DFT results

GaPtRuTi in I-4m2; r2SCAN; K0 224 GPa
Sn5Y8P in I-4; r2SCAN; K0 64 GPa
Ta4Nb in I4/m; r2SCAN; K0 198 GPa
Al2Rh4MgY in P4/mmm; r2SCAN; K0 160 GPa
Sr6Se5S in C2/m; r2SCAN+rVV10; K0 48 GPa
Bi2Pd5 in C2/m; r2SCAN; K0 125 GPa
Ba2SeS6 in P-1; r2SCAN+rVV10; K0 29 GPa
CoNiF4 in Cmmm; r2SCAN+U; K0 120 GPa
BaMg10Al2 in Fmmm; r2SCAN; K0 39 GPa
Cr2NiBaO8 in R-3; r2SCAN+U; K0 56 GPa
BaMnIrP2 in I-4m2; r2SCAN; K0 73 GPa
AuPt3Y2Si4 in P-4m2; r2SCAN; K0 160 GPa
Bi2CdCaCs2 in P-4m2; r2SCAN+rVV10; K0 20 GPa
Sc3RuSi3 in Pnma; r2SCAN; K0 127 GPa
MnPS3 in R-3; r2SCAN+rVV10; K0 32 GPa
Pt6FeNb in P4/mmm; r2SCAN; K0 256 GPa
Sn4As3 in R-3m; r2SCAN+rVV10; K0 55 GPa
FeCoP2 in P21/m; r2SCAN; K0 215 GPa
BaLa2Ir in R3m; r2SCAN; K0 22 GPa
Mn3Ag2O8 in C2/m; r2SCAN+U; K0 136 GPa
PdIrLa2Si4 in Amm2; r2SCAN; K0 120 GPa
AgSrGe in Imm2; r2SCAN; K0 53 GPa
Sn2Pd4Sr3 in C2/m; r2SCAN; K0 62 GPa
SrRh6GeSb3 in P-6m2; r2SCAN; K0 160 GPa
C5H5NICl in P-1; r2SCAN+rVV10; K0 11 GPa
C10H12ClNO2 in P-1; r2SCAN+rVV10; K0 12 GPa
AlSc3Ge2 in Immm; r2SCAN; K0 93 GPa
Tl2S in P31m; r2SCAN+rVV10; K0 22 GPa
Ni2ZnAgF8 in C2/m; r2SCAN+U; K0 109 GPa
MgTaB4 in P6/mmm; r2SCAN; K0 210 GPa
Pt2Ge3 in Pnma; r2SCAN; K0 135 GPa
beta-K2Te2 in P63/mmc; r2SCAN+rVV10; K0 15 GPa